Relaxed structures from a DFT study of Ga on Si's site near the interface of Si3N4 on the polar faces of Al0.25Ga0.75N

They can include metastable forms and reference structures, such as a clean host or a free molecule. Learned potentials proposed many of the starting structures, and made any amorphous part.

A periodic cell (Al20Ga56H21N146Si49, charge -1), relaxed in HSE06:
292
Lattice="11.4786 0 0 -0.4415 11.4701 0 -0.3003 -0.2072 23.7841" pbc="T T T"
H 7.201 10.258 0.012
N 10.138 1.142 0.501
N 9.105 4.334 0.717
N 4.253 11.014 0.728
N 6.922 1.931 0.829
N 3.757 2.667 0.822
N 6.016 4.984 0.824
N 0.673 3.393 0.896
N -0.167 6.558 0.917
N 5.16 7.988 0.933
N 2.029 8.82 0.898
N 10.476 9.613 0.891
N 1.573 0.343 0.972
N 8.216 7.325 0.975
N 7.402 10.364 0.999
N 3.01 5.761 1.093
Ga 8.685 2.434 1.245
Al 9.181 10.922 1.327
Ga 6.472 0.218 1.417
Ga 3.305 0.837 1.405
Al 0.338 1.596 1.389
Ga 5.61 3.138 1.409
Al 0.761 10.119 1.443
Ga 2.482 4.023 1.475
Ga 10.872 4.737 1.504
Ga 7.777 5.512 1.481
Al 4.689 6.221 1.504
Ga 1.679 6.994 1.48
Ga 10.007 7.839 1.514
Ga 3.809 9.28 1.474
Ga 6.898 8.585 1.554
N 0.305 1.69 3.311
N 8.735 2.468 3.273
N 9.163 10.895 3.255
N 6.471 0.157 3.373
N 3.446 0.906 3.37
N 5.605 3.277 3.374
N 2.517 3.992 3.436
N 10.903 4.765 3.408
N 7.775 5.501 3.408
N 4.78 6.29 3.417
N 10.014 7.816 3.434
N 3.836 9.28 3.417
N 0.798 10.028 3.361
N 1.669 7.067 3.464
N 6.883 8.574 3.468
Ga 1.644 0.396 3.92
Ga 6.944 1.966 3.925
Al 2.989 5.775 3.927
Ga 10.039 1.197 3.957
Ga 3.851 2.703 3.993
Ga 0.756 3.452 4.005
Ga 9.138 4.229 3.997
Al 6.037 5.01 3.994
Ga -0.102 6.551 4.038
Ga 8.244 7.299 4.032
Al 5.153 8.045 4.026
Al 2.085 8.816 4.02
Ga 10.487 9.627 3.979
Ga 7.396 10.393 3.977
Ga 4.292 11.097 4.029
N 1.666 0.43 5.9
N 10.059 1.198 5.911
N 6.953 1.925 5.906
N 3.864 2.713 5.939
N 9.207 4.267 5.942
N 6.071 5.008 5.879
N 2.968 5.802 5.865
N 5.153 8.101 5.907
N 2.132 8.827 5.92
N 10.498 9.632 5.922
N 7.385 10.425 5.932
N 0.743 3.505 5.957
N -0.074 6.525 5.986
N 8.281 7.329 5.96
N 4.337 11.099 5.986
Al 6.514 0.186 6.533
Ga 8.724 2.465 6.525
Ga 5.637 3.225 6.537
Ga 2.541 4.016 6.529
Al 10.948 4.766 6.542
Ga 7.832 5.524 6.523
Ga 4.739 6.289 6.519
Al 1.692 7.06 6.488
Ga 10.072 7.847 6.544
Ga 6.933 8.621 6.521
Al 3.863 9.34 6.529
Ga 3.424 0.932 6.563
Ga 0.353 1.701 6.564
Ga 0.802 10.121 6.556
Ga 9.171 10.894 6.557
N 6.524 0.204 8.44
N 10.977 4.769 8.435
N 1.716 7.076 8.378
N 3.915 9.315 8.417
N 3.413 0.983 8.522
N 0.401 1.683 8.531
N 8.742 2.487 8.463
N 5.621 3.27 8.496
N 2.603 3.989 8.491
N 7.808 5.536 8.455
N 4.817 6.3 8.479
N 10.085 7.896 8.484
N 6.93 8.615 8.462
N 0.832 10.176 8.522
N 9.192 10.905 8.503
Ga 9.183 4.295 9.034
Ga -0.051 6.589 9.012
Ga 8.296 7.343 9.021
Al 5.213 8.073 9.029
Ga 10.074 1.226 9.111
Ga 6.972 1.989 9.095
Al 3.892 2.739 9.097
Ga 0.835 3.498 9.129
Al 6.092 5.019 9.064
Ga 3.015 5.801 9.082
Ga 2.144 8.841 9.089
Ga 7.413 10.398 9.089
Ga 4.301 11.122 9.062
Al 1.707 0.442 9.155
Ga 10.543 9.683 9.179
N -0.012 6.646 10.932
N 8.34 7.372 10.928
N 5.223 8.079 10.914
N 10.072 1.305 11.047
N 3.919 2.752 10.99
N 9.2 4.317 10.953
N 6.13 5.001 10.96
N 2.977 5.846 11.027
N 2.19 8.809 11.046
N 7.441 10.412 11.049
N 4.279 11.049 11.001
N 1.69 0.457 11.062
N 7.052 1.99 11.062
N 0.834 3.497 11.127
N 10.557 9.759 11.186
Ga 10.978 4.867 11.509
Ga 6.48 0.176 11.576
Al 0.361 1.707 11.631
Al 8.8 2.591 11.588
Ga 5.676 3.228 11.625
Ga 7.87 5.614 11.601
Ga 4.788 6.276 11.569
Al 1.678 7.08 11.64
Ga 10.1 7.904 11.576
Ga 6.993 8.597 11.562
Al 3.938 9.269 11.569
Ga 3.475 0.96 11.7
Ga 2.634 4.055 11.752
Ga 0.945 10.124 11.81
Ga 9.145 11.037 11.751
H 0.24 1.483 13.204
H 3.672 1.11 13.268
N 6.173 0.091 13.412
N 8.987 2.988 13.391
N 10.828 5.235 13.418
N 8.104 5.773 13.518
N 5.044 6.138 13.471
N 1.412 7.21 13.502
N 10.001 7.842 13.464
N 7.009 8.295 13.454
N 4.091 8.733 13.512
N 3.054 4.278 13.602
N 5.651 3.176 13.738
N 1.583 9.899 13.716
N 9.094 0.048 13.775
H 6.629 3.437 13.908
H 0.022 4.576 13.851
H 4.299 9.668 13.898
Si 9.213 4.6 13.96
Si 8.423 7.42 14.006
Si 5.517 7.651 14.039
Si -0.194 6.875 14.06
H 0.506 2.691 14.22
Si 4.623 4.676 14.23
Si 2.394 8.427 14.232
H 9.395 11.029 14.341
Si 5.73 1.417 14.456
Si 7.042 11.238 14.454
Si 8.931 1.768 14.569
N 0.62 3.445 14.905
Si 2.242 3.932 15.038
Si 0.897 10.698 14.991
N 7.358 1.422 15.156
N 1.578 0.886 15.308
N 10.688 10.717 15.455
N 9.342 4.364 15.626
N 4.764 0.559 15.719
N 10.195 1.89 15.748
N 3.427 2.797 15.679
N 8.506 7.843 15.71
N -0.348 6.793 15.79
N 5.72 7.699 15.763
N 6.694 10.225 15.752
N 2.84 8.224 15.913
Si 10.745 3.493 16.028
N 4.78 4.877 15.99
Si -0.031 0.847 16.12
Si 3.101 1.219 16.069
N 2.078 5.363 16.055
H 9.129 5.092 16.295
Si 7.103 8.629 16.279
N 1.291 10.128 16.591
Si 9.854 7.537 16.741
Si 4.369 8.054 16.664
Si 5.409 10.98 16.726
Si 0.624 5.778 16.842
Si 4.547 3.377 16.866
H 6.484 2.193 16.972
Si 3.462 5.412 17.015
Si -0.348 10.213 17.07
Si 2.611 9.451 17.255
N 4.341 9.711 17.251
N -0.046 4.217 17.389
N 5.707 2.412 17.598
N 2.749 1.308 17.733
H 6.945 6.187 17.735
N 10.39 8.892 17.737
N -0.087 0.311 17.811
N 9.523 6.364 17.929
N 3.812 6.852 17.939
N 6.937 0.205 18.016
N 3.43 4.035 18.039
N 7.186 8.864 17.971
H 2.105 0.615 18.092
N 0.803 6.747 18.249
Si 2.606 2.701 18.738
Si 8.046 5.91 18.705
Si 7.482 10.445 18.701
H 9.038 2.769 18.943
Si 2.267 7.313 18.893
N 2.265 9.032 18.914
Si 5.971 1.334 19.006
N 9.978 2.366 18.954
Si -0.287 3.629 19.032
Si 10.441 0.737 19.249
Si 10.752 6.448 19.161
N 8.198 4.378 19.275
N 9.095 10.681 19.3
N 1.074 2.68 19.507
Si 6.686 8.207 19.523
Si 10.231 9.248 19.46
N 5.024 0.031 19.779
Si 4.435 6.429 19.876
N -0.284 5.055 19.975
N 5.071 8.032 20.029
N 3.613 2.399 20.071
N 5.353 4.987 20.115
N 7.632 6.94 20.085
N 6.733 9.853 20.134
N 2.773 6.386 20.233
N 10.094 7.699 20.157
N 6.251 2.538 20.257
Si 7.021 4.094 20.348
Si 1.82 10.031 20.323
N 2.18 0.275 20.352
N 0.102 9.814 20.382
Si 3.774 0.785 20.628
Si 4.774 3.431 20.63
Si 4.891 9.825 20.599
Si 1.113 1.543 20.854
H -0.255 10.602 20.936
N 11.003 0.852 21.038
Ga 1.215 5.775 21.109
Si 8.816 7.387 21.307
N 3.24 9.857 21.415
H 0.196 8.174 21.671
Si 7.344 10.128 21.745
N 8.377 0.316 21.984
N 7.254 4.291 22.106
N 0.572 7.362 22.139
N 8.333 8.807 22.113
N 5.592 10.185 22.223
N 4.045 0.932 22.321
H 7.561 0.854 22.283
N 1.624 2.357 22.311
N 4.428 3.671 22.302
Si 9.82 1.231 22.368
N 10.056 2.999 22.398
N 9.424 6.021 22.358
H 5.405 6.129 22.488
Si 8.881 4.363 22.717
N 0.628 4.925 22.664
Si 4.064 10.807 22.752
Si 3.354 2.402 22.872
Si 0.303 3.338 22.928
Si 5.704 4.724 22.858
Si -0.403 6.255 22.948
H 7.951 7.216 23.744
H 4.892 7.799 23.698
H 1.695 8.485 23.662
H 10.105 9.324 23.655

A periodic cell (Al20Ga56H21N146Si49, charge -2, net moment 1 μB), relaxed in HSE06:
292
Lattice="11.4786 0 0 -0.4415 11.4701 0 -0.3003 -0.2072 23.7841" pbc="T T T"
H 7.185 10.259 0.015
N 10.114 1.147 0.506
N 9.075 4.336 0.719
N 4.23 11.023 0.73
N 6.899 1.936 0.84
N 3.732 2.679 0.821
N 5.988 4.994 0.818
N 0.644 3.394 0.904
N 5.133 7.994 0.932
N 2.004 8.823 0.909
N 10.453 9.615 0.899
N 1.551 0.346 0.982
N -0.206 6.551 0.951
N 8.19 7.33 0.982
N 7.378 10.369 1.003
N 2.981 5.766 1.118
Ga 8.664 2.436 1.237
Al 9.159 10.927 1.324
Ga 6.446 0.221 1.412
Ga 3.285 0.846 1.396
Al 0.312 1.598 1.389
Ga 5.586 3.15 1.397
Al 0.739 10.121 1.446
Ga 2.452 4.024 1.474
Ga 10.839 4.731 1.511
Ga 7.748 5.514 1.476
Al 4.666 6.225 1.499
Ga 1.644 6.999 1.481
Ga 9.978 7.844 1.525
Ga 3.784 9.286 1.468
Ga 6.872 8.59 1.551
N 0.285 1.69 3.315
N 8.717 2.468 3.275
N 9.144 10.896 3.256
N 6.453 0.158 3.373
N 3.429 0.908 3.368
N 5.586 3.281 3.371
N 2.496 3.99 3.439
N 10.882 4.762 3.419
N 7.756 5.502 3.408
N 4.763 6.293 3.416
N 9.992 7.82 3.445
N 3.817 9.282 3.416
N 0.779 10.03 3.366
N 1.647 7.07 3.471
N 6.862 8.577 3.468
Ga 1.628 0.398 3.916
Ga 6.925 1.968 3.916
Al 2.97 5.776 3.915
Ga 10.02 1.198 3.956
Ga 3.834 2.704 3.99
Ga 0.736 3.451 4.007
Ga 9.116 4.228 3.997
Al 6.018 5.011 3.991
Ga -0.123 6.55 4.038
Ga 8.222 7.3 4.032
Al 5.134 8.047 4.024
Al 2.067 8.817 4.019
Ga 10.469 9.63 3.981
Ga 7.378 10.395 3.974
Ga 4.273 11.099 4.025
N 1.654 0.428 5.899
N 10.047 1.196 5.912
N 6.94 1.924 5.902
N 3.852 2.711 5.938
N 9.193 4.265 5.943
N 6.058 5.007 5.877
N 2.955 5.8 5.86
N 5.14 8.101 5.906
N 2.12 8.827 5.92
N 10.486 9.632 5.925
N 7.373 10.424 5.931
N 0.73 3.503 5.959
N -0.088 6.523 5.987
N 8.267 7.327 5.96
N 4.324 11.098 5.984
Al 6.502 0.185 6.53
Ga 8.711 2.463 6.524
Ga 5.625 3.223 6.534
Ga 2.53 4.015 6.527
Al 10.936 4.763 6.541
Ga 7.818 5.522 6.522
Ga 4.726 6.287 6.516
Al 1.68 7.058 6.484
Ga 10.06 7.845 6.544
Ga 6.92 8.621 6.52
Al 3.851 9.339 6.528
Ga 3.412 0.93 6.563
Ga 0.342 1.698 6.566
Ga 0.791 10.12 6.557
Ga 9.159 10.893 6.558
N 6.517 0.201 8.436
N 10.971 4.764 8.434
N 1.711 7.072 8.374
N 3.909 9.312 8.414
N 3.406 0.978 8.522
N 0.396 1.677 8.532
N 8.736 2.482 8.462
N 5.615 3.266 8.493
N 2.597 3.985 8.488
N 7.802 5.531 8.451
N 4.812 6.296 8.475
N 10.081 7.893 8.483
N 6.925 8.613 8.46
N 0.827 10.171 8.521
N 9.187 10.902 8.502
Ga 9.177 4.291 9.035
Ga -0.055 6.584 9.011
Ga 8.291 7.338 9.017
Al 5.207 8.07 9.028
Ga 10.068 1.221 9.114
Ga 6.965 1.985 9.095
Al 3.886 2.734 9.098
Ga 0.83 3.493 9.131
Al 6.087 5.015 9.064
Ga 3.009 5.796 9.083
Ga 2.139 8.836 9.092
Ga 7.408 10.396 9.089
Ga 4.296 11.117 9.065
Al 1.701 0.435 9.16
Ga 10.539 9.68 9.184
N -0.008 6.638 10.929
N 8.343 7.364 10.919
N 5.224 8.075 10.907
N 10.072 1.3 11.049
N 3.918 2.745 10.986
N 9.199 4.312 10.95
N 6.132 4.993 10.956
N 2.978 5.839 11.023
N 2.193 8.8 11.045
N 7.442 10.409 11.045
N 4.28 11.042 11.001
N 1.688 0.445 11.066
N 7.053 1.983 11.057
N 0.835 3.489 11.125
N 10.559 9.754 11.187
Ga 10.978 4.86 11.512
Ga 6.48 0.17 11.582
Al 0.362 1.7 11.635
Al 8.8 2.587 11.59
Ga 5.675 3.219 11.628
Ga 7.87 5.61 11.608
Ga 4.79 6.272 11.568
Al 1.682 7.072 11.646
Ga 10.102 7.896 11.572
Ga 6.998 8.591 11.555
Al 3.94 9.261 11.579
Ga 3.474 0.953 11.703
Ga 2.636 4.049 11.76
Ga 0.952 10.11 11.829
Ga 9.146 11.032 11.761
H 0.248 1.482 13.207
H 3.664 1.1 13.267
N 6.181 0.086 13.415
N 8.994 2.985 13.387
N 10.836 5.224 13.416
N 7.028 8.293 13.434
N 8.117 5.772 13.519
N 5.06 6.135 13.459
N 1.425 7.191 13.505
N 10.014 7.835 13.453
N 4.104 8.722 13.508
N 3.063 4.277 13.599
N 5.657 3.16 13.719
N 1.603 9.868 13.727
N 9.104 0.042 13.777
H 6.635 3.418 13.894
H 0.031 4.567 13.853
H 4.304 9.652 13.907
Si 9.221 4.595 13.966
Si 8.436 7.424 14.007
Si 5.539 7.65 14.033
Si -0.186 6.867 14.06
H 0.536 2.69 14.23
Si 4.638 4.669 14.219
Si 2.421 8.391 14.259
H 9.404 11.021 14.344
Si 5.734 1.408 14.465
Si 7.051 11.239 14.462
Si 8.943 1.769 14.572
N 0.641 3.448 14.91
Si 0.915 10.659 15.008
Si 2.264 3.94 15.054
N 7.369 1.425 15.151
N 1.592 0.85 15.315
N 10.701 10.696 15.459
N 9.352 4.35 15.628
N 4.768 0.54 15.72
N 10.218 1.883 15.736
N 3.426 2.772 15.669
N 5.76 7.712 15.732
N 8.528 7.86 15.703
N -0.349 6.784 15.78
N 6.708 10.233 15.76
N 2.89 8.158 15.929
Si 10.765 3.488 16.032
N 4.797 4.84 15.954
Si -0.018 0.827 16.116
Si 3.107 1.2 16.078
N 2.111 5.366 16.072
H 9.137 5.073 16.305
Si 7.122 8.634 16.279
N 1.306 10.061 16.593
Si 4.435 7.996 16.707
Si 5.399 10.954 16.739
Si 4.547 3.364 16.849
Si 0.648 5.788 16.839
Si 9.862 7.532 16.75
H 6.487 2.179 16.973
Si 3.516 5.435 17.029
Si -0.331 10.195 17.08
Si 2.623 9.357 17.271
N 4.35 9.677 17.258
N -0.036 4.227 17.386
N 5.705 2.405 17.588
N 2.754 1.309 17.74
H 6.919 6.193 17.726
N 10.367 8.901 17.748
N -0.078 0.304 17.807
N 9.487 6.368 17.93
N 4.09 6.776 17.909
N 6.918 0.205 18.021
N 3.441 4.025 18.022
N 7.18 8.869 17.972
H 2.157 0.591 18.128
N 0.72 6.778 18.21
Si 2.595 2.714 18.73
Si 8.012 5.921 18.7
Si 7.468 10.45 18.705
N 9.966 2.374 18.925
H 9.025 2.778 18.94
N 2.239 9.083 18.94
Si 5.951 1.342 19.008
Si -0.303 3.648 19.027
Si 10.431 0.747 19.23
Si 10.721 6.454 19.166
N 8.173 4.389 19.277
Si 1.792 7.466 19.332
N 9.078 10.7 19.299
N 1.057 2.696 19.495
Si 6.645 8.221 19.524
Si 10.204 9.26 19.473
Si 4.377 6.472 19.689
N 4.998 0.045 19.784
N -0.326 5.057 19.99
N 5.03 8.071 20.021
N 3.574 2.422 20.088
N 5.327 5.015 20.1
N 7.591 6.95 20.087
N 6.716 9.866 20.136
N 2.76 6.342 20.199
N 10.048 7.713 20.168
N 6.211 2.557 20.253
Si 6.969 4.126 20.326
Si 1.78 10.066 20.345
N 2.155 0.305 20.369
N 0.058 9.851 20.404
Si 3.754 0.809 20.633
Si 4.736 3.476 20.614
Si 4.855 9.82 20.593
Si 1.093 1.576 20.849
H -0.304 10.653 20.935
N 10.98 0.884 21.031
Ga 1.188 5.813 21.146
Si 8.771 7.4 21.307
N 3.205 9.879 21.434
H 0.158 8.179 21.719
Si 7.31 10.136 21.746
N 8.353 0.326 21.985
N 7.222 4.301 22.101
N 8.292 8.814 22.134
N 0.533 7.401 22.243
N 5.564 10.198 22.224
H 7.534 0.873 22.259
N 4.024 0.951 22.33
N 1.594 2.381 22.315
N 4.395 3.695 22.3
Si 9.795 1.245 22.351
N 10.023 3.009 22.405
N 9.381 6.035 22.373
H 5.386 6.157 22.49
Si 8.843 4.372 22.71
N 0.58 4.942 22.689
Si 4.038 10.82 22.746
Si 5.675 4.749 22.837
Si 3.331 2.425 22.863
Si 0.269 3.35 22.932
Si -0.455 6.266 22.978
H 4.868 7.802 23.696
H 1.647 8.474 23.672
H 10.087 9.319 23.663
H 7.932 7.223 23.75

A periodic cell (Al20Ga56H21N146Si49, charge -3), relaxed in HSE06:
292
Lattice="11.4786 0 0 -0.4415 11.4701 0 -0.3003 -0.2072 23.7841" pbc="T T T"
H 7.165 10.298 0.014
N 10.124 1.17 0.49
N 9.091 4.344 0.723
N 4.24 11.039 0.746
N 3.742 2.693 0.844
N 6.007 5.004 0.824
N 6.896 1.955 0.917
N 0.671 3.465 0.859
N 5.141 8.009 0.922
N 2.009 8.838 0.866
N 10.456 9.636 0.894
N 1.563 0.375 0.973
N -0.209 6.567 0.953
N 8.197 7.341 0.988
N 7.385 10.389 1.002
Ga 8.668 2.45 1.213
N 2.989 5.79 1.155
Al 0.327 1.647 1.34
Al 9.164 10.953 1.31
Ga 6.45 0.234 1.419
Ga 3.302 0.863 1.393
Ga 5.589 3.177 1.417
Al 0.741 10.148 1.421
Ga 2.469 4.04 1.476
Ga 10.84 4.75 1.506
Ga 7.761 5.518 1.473
Al 4.689 6.236 1.484
Ga 1.641 7.012 1.471
Ga 9.979 7.867 1.526
Ga 6.881 8.609 1.538
Ga 3.797 9.302 1.463
N 0.294 1.718 3.286
N 8.728 2.484 3.278
N 0.786 10.045 3.347
N 9.152 10.913 3.251
N 6.457 0.164 3.388
N 3.434 0.921 3.372
N 5.586 3.299 3.394
N 2.501 4.004 3.443
N 10.889 4.779 3.418
N 7.764 5.515 3.413
N 4.776 6.309 3.413
N 9.995 7.837 3.447
N 3.819 9.292 3.413
N 1.646 7.094 3.461
N 6.869 8.591 3.463
Ga 1.629 0.419 3.894
Ga 10.031 1.218 3.941
Ga 6.934 1.981 3.9
Al 2.978 5.795 3.889
Ga 3.837 2.717 3.992
Ga 0.741 3.469 4.001
Ga 9.123 4.24 3.995
Al 6.026 5.028 3.994
Ga -0.12 6.566 4.033
Ga 8.225 7.312 4.028
Al 5.142 8.06 4.018
Al 2.07 8.834 4.015
Ga 10.475 9.647 3.971
Ga 7.386 10.407 3.97
Ga 4.277 11.11 4.025
N 2.957 5.814 5.849
N 1.653 0.438 5.888
N 10.054 1.205 5.905
N 6.944 1.932 5.901
N 3.853 2.721 5.942
N 9.197 4.275 5.945
N 6.061 5.019 5.881
N 5.143 8.111 5.903
N 2.122 8.837 5.917
N 10.491 9.64 5.919
N 7.378 10.431 5.931
N 0.733 3.513 5.957
N -0.085 6.532 5.985
N 8.27 7.337 5.96
N 4.325 11.105 5.986
Al 6.506 0.193 6.525
Ga 8.714 2.47 6.516
Ga 5.629 3.231 6.529
Ga 2.533 4.028 6.521
Al 10.938 4.772 6.539
Ga 7.822 5.531 6.522
Ga 4.726 6.297 6.512
Al 1.683 7.066 6.479
Ga 10.062 7.855 6.541
Ga 6.923 8.629 6.52
Al 3.854 9.347 6.526
Ga 3.412 0.938 6.556
Ga 0.345 1.708 6.56
Ga 0.792 10.131 6.551
Ga 9.163 10.902 6.553
N 6.518 0.202 8.434
N 10.971 4.769 8.433
N 1.71 7.074 8.371
N 3.909 9.313 8.412
N 3.405 0.981 8.517
N 0.396 1.682 8.527
N 8.737 2.485 8.457
N 5.615 3.269 8.49
N 2.596 3.99 8.486
N 7.802 5.535 8.453
N 4.81 6.299 8.476
N 10.079 7.895 8.482
N 6.924 8.614 8.461
N 0.826 10.173 8.517
N 9.187 10.903 8.5
Ga 9.178 4.292 9.035
Ga -0.057 6.588 9.015
Ga 8.29 7.34 9.024
Al 5.206 8.072 9.032
Ga 10.067 1.223 9.111
Ga 6.966 1.987 9.091
Al 3.886 2.737 9.094
Ga 0.83 3.497 9.131
Al 6.086 5.017 9.064
Ga 3.008 5.8 9.086
Ga 2.14 8.837 9.09
Ga 7.408 10.395 9.092
Ga 4.295 11.118 9.061
Al 1.7 0.438 9.152
Ga 10.537 9.681 9.185
N -0.014 6.636 10.932
N 8.339 7.361 10.926
N 5.22 8.072 10.912
N 10.068 1.295 11.043
N 3.917 2.742 10.983
N 9.198 4.308 10.95
N 6.128 4.99 10.956
N 2.971 5.837 11.027
N 2.191 8.794 11.04
N 7.44 10.399 11.047
N 4.277 11.038 10.996
N 1.684 0.442 11.051
N 7.051 1.981 11.052
N 0.832 3.486 11.125
N 10.555 9.747 11.187
Ga 10.975 4.858 11.521
Ga 6.479 0.167 11.579
Al 0.36 1.694 11.629
Al 8.798 2.582 11.59
Ga 5.673 3.214 11.634
Ga 7.867 5.603 11.613
Ga 4.785 6.267 11.576
Ga 10.096 7.892 11.589
Ga 6.991 8.583 11.573
Al 3.936 9.258 11.586
Ga 3.468 0.948 11.698
Al 1.674 7.07 11.654
Ga 2.634 4.044 11.766
Ga 0.95 10.108 11.819
Ga 9.143 11.027 11.768
H 0.248 1.455 13.197
H 3.634 1.082 13.258
N 6.184 0.076 13.407
N 8.992 2.97 13.387
N 10.83 5.216 13.424
N 8.11 5.75 13.521
N 5.049 6.12 13.463
N 1.406 7.192 13.511
N 9.997 7.822 13.47
N 7.011 8.262 13.45
N 4.091 8.713 13.516
N 3.062 4.263 13.601
N 5.662 3.147 13.721
N 1.59 9.873 13.701
N 9.108 0.022 13.766
H 6.639 3.408 13.894
H 0.027 4.557 13.861
H 4.296 9.639 13.921
Si 9.216 4.579 13.973
Si 8.422 7.399 14.029
Si -0.199 6.858 14.084
Si 5.517 7.629 14.059
H 0.536 2.669 14.232
Si 4.635 4.653 14.23
Si 2.402 8.393 14.266
H 9.41 11.007 14.346
Si 5.744 1.389 14.476
Si 7.054 11.208 14.454
Si 8.947 1.747 14.57
N 0.638 3.438 14.897
Si 0.88 10.668 14.971
N 7.379 1.393 15.148
Si 2.265 3.915 15.058
N 1.581 0.85 15.317
N 10.673 10.693 15.446
N 3.445 2.743 15.649
N 9.348 4.337 15.633
N 4.772 0.51 15.705
N 10.222 1.874 15.727
N 8.507 7.806 15.729
N 6.698 10.171 15.72
N -0.359 6.772 15.806
N 5.721 7.662 15.763
N 2.864 8.155 15.932
Si 10.767 3.479 16.032
N 4.797 4.826 15.962
Si -0.027 0.812 16.129
Si 3.114 1.177 16.076
N 2.106 5.355 16.064
H 9.117 5.044 16.322
Si 7.095 8.585 16.297
N 1.278 10.041 16.52
Si 4.388 7.962 16.739
Si 5.412 10.918 16.718
Si 4.582 3.325 16.847
Si 9.839 7.495 16.797
Si 0.653 5.784 16.854
H 6.561 2.234 17.049
Si 3.496 5.385 17.041
Si -0.341 10.169 17.07
Si 2.626 9.433 17.221
N 4.349 9.658 17.233
N -0.021 4.219 17.373
N 5.729 2.385 17.618
N -0.071 0.277 17.801
N 2.801 1.247 17.75
H 6.92 6.104 17.816
N 10.373 8.875 17.764
N 6.918 0.115 17.965
N 3.44 3.962 17.97
N 9.483 6.336 17.987
N 3.967 6.749 17.974
N 7.149 8.814 17.985
H 2.194 0.54 18.143
N 0.742 6.758 18.25
Si 2.664 2.657 18.742
Si 7.46 10.398 18.702
Si 8.011 5.856 18.809
N 9.995 2.346 18.883
N 2.195 9.247 18.861
Si 6.066 1.26 19.032
H 9.066 2.776 19.024
Si -0.268 3.602 19.004
Si 10.438 0.723 19.231
Si 10.721 6.405 19.222
Si 1.752 7.668 19.237
N 9.07 10.675 19.291
N 8.251 4.366 19.428
N 1.111 2.664 19.469
Si 10.218 9.251 19.509
Si 6.606 8.184 19.554
Si 4.43 6.331 19.729
N 4.999 0 19.786
N -0.27 4.992 19.979
N 3.714 2.498 20.088
N 5.516 4.898 20.06
N 7.604 6.972 20.124
N 4.985 7.995 20.062
N 6.698 9.835 20.146
N 6.718 2.167 20.24
N 10.097 7.693 20.219
Si 6.975 3.828 20.328
N 2.224 0.329 20.448
N 3.135 5.365 20.383
N 0.039 9.939 20.38
Si 1.783 10.048 20.428
Si 3.842 0.885 20.648
Si 4.84 9.823 20.626
Si 4.161 4.042 20.664
N 1.578 7.534 20.823
Si 1.134 1.589 20.856
H -0.329 10.752 20.882
N 11.007 0.929 21.029
Ga 1.38 5.658 20.965
Si 8.771 7.431 21.323
H 7.664 1.001 21.501
N 3.231 9.891 21.498
Si 7.326 10.176 21.75
N 8.38 0.365 21.932
N 7.229 4.138 22.14
N 8.316 8.853 22.153
N 5.588 10.204 22.25
Si 9.806 1.28 22.325
N 1.625 2.491 22.291
N 4.074 0.994 22.362
N 10.071 3.061 22.396
N 4.356 3.77 22.364
N 9.335 6.032 22.376
H 5.515 6.127 22.468
N 0.601 5.128 22.621
H -0.138 7.691 22.563
Si 8.831 4.351 22.687
Si 5.736 4.703 22.824
Si 4.067 10.853 22.753
Si 3.363 2.457 22.88
Si 0.303 3.49 22.881
Si -0.534 6.335 22.968
H 1.758 8.586 23.628
H 4.876 7.826 23.685
H 10.069 9.329 23.657
H 7.939 7.226 23.755
